F-covered monoclinic HfO2(-111), 18.3 F atoms/nm², reaction Hf(acac)* + 3 F* → Hf vacancy + HfF3(acac)(g) at a top Hf atom (originally bonded to 6 F; already out on the surface, 6.3 Å from its lattice site), reconstructed surface, 1.31 nm² cell by rev-vdW-DF2//r²SCAN+rVV10 (remark: not checked against measurements; the surface has many rebuilt forms, and lower ones may exist; the surface is metastable, as it has a lower form) => energy to desorb the etch product 2.59 eV
AlF3/α-AlF3(01-12) with one AlF3 unit added, reaction Al(CF3COO)2* + F* → AlF(CF3COO)2(g) at the added Al atom (originally bonded to 5 F), A = 1.92 nm² per surface cell by HSE06-D3(BJ)//r²SCAN+rVV10 (remark: not checked against measurements) => energy to desorb the etch product 4.00 eV